Computed values

Task: estimate the r2SCAN result for rhombohedral Ti$_2$MnFeCo$_4$ (space group R$\bar{3}$m).
Answer: net spin moment 1.36 μB per atom